Calculated properties

Ca2WO5 (P2_1/c) was studied in DFT-r2SCAN, where its net magnetic moment μ equals 0.00 μB/atom.

CeSn3O8 (Immm) was studied in DFT-HSE06, where its calculated band gap Eg equals 3.34 eV.

SrCa(CO3)2 (Pmc2_1) was studied in r2SCAN+rVV10, where its net magnetic moment μ equals 0.00 μB/atom.

Within DFT-r2SCAN, the (10-3) face of LiMgAg3 (P2_1/m) is found to have a surface energy γ of 0.92 J/m^2.

Within DFT-r2SCAN, α-NaAlO2 (R-3m) is found to have a ΔHf of -2.79 eV/atom. Experimentally, NaAlO2 (Pna21) has a formation enthalpy of -1137.3 kJ/mol (298 K).

Within r2SCAN, against HSE06's band edges, a Ge dopant on a Bi site in Ba2ErBiO6 (C2/m) (remark: 4f levels left out) is found to have an energy of the defect's acceptor level (E_VBM = 0) of 1.25 eV and a depth of the deepest CTL from the closest band edge of 1.25 eV.

Within r2SCAN+rVV10, Cs3AlTe3 (P2_1/c) is found to have a ΔHf of -1.18 eV/atom.

The (110) surface of PtAg2S (Cmcm) was studied in RPBE, where its vacuum work function equals 3.97 eV.

A neutral C vacancy in HfTaC2 (R-3m) was studied in DFT-r2SCAN, where its neutral vacancy formation energy E_f for the highest-electronegativity element equals 1.22 eV and its change in total supercell magnetisation on introducing a vacancy equals 0.00 μ_B.

Within DFT-r2SCAN, Zr2NbC3 (P-3m1) is found to have a ΔHf of -0.90 eV/atom.

Li2Pd5Si (Cmcm) was studied in DFT-r2SCAN, where its net magnetic moment μ equals 0.00 μB/atom.

TaAlGe (Fdd2) was studied in DFT-r2SCAN, where its atomic volume equals 16.0 Å³ per atom.

Within DFT-HSE06, Zn4Sn3WP16O48 (P1) is found to have a calculated band gap Eg of 2.78 eV.

Within DFT-r2SCAN, a neutral O vacancy in Sr2ScRuO6 (C2/m) (O-rich) is found to have a defect formation energy of 3.92 eV.

Within DFT-r2SCAN, Fe3Al2Si4 (Cmcm) is found to have a net magnetic moment μ of 0.00 μB/atom.

Within DFT-r2SCAN, NaNb3O6 (Immm) is found to have an atomic volume of 11.9 Å³ per atom.

Within DFT-r2SCAN, the (001) face of CaMgAl (Imma) is found to have a vacuum work function of 3.01 eV.

Within G0W0 from r2SCAN, AsSe2S (P1) is found to have a bandgap calculated with G0W0 of 2.39 eV.

Ir3Al5 (C2/c) was studied in DFT-r2SCAN, where its atomic volume equals 14.6 Å³ per atom.

Rh3SnB (P4/mbm) was studied in DFT-r2SCAN, where its γ (most stable face and termination, B-rich limit) equals 1.16 J/m^2 and its work function of the most stable termination of the lowest-energy facet under the most B-rich conditions equals 4.34 eV.

Dilute-limit Ru incorporation in Ta3AlC (Cmcm) was studied in DFT-r2SCAN, where its dilute heat of solution of Ru equals 0.20 eV, its ruthenium solution energy E_sol at saturation equals 1.98 eV and its Ru impurity relaxation volume Ω_rel equals 0.4 Å³.

YbMgAu (Pnma) was studied in DFT-r2SCAN, where its shear modulus μ equals 26 GPa and its elastic modulus (E) equals 68 GPa.

pyrochlore Y2Hf2O7 was studied in r2SCAN+rVV10, where its net magnetic moment μ equals 0.00 μB/atom.

MoMnAs2 (P2_1/m) was studied in DFT-r2SCAN, where its net magnetic moment μ equals 0.00 μB/atom.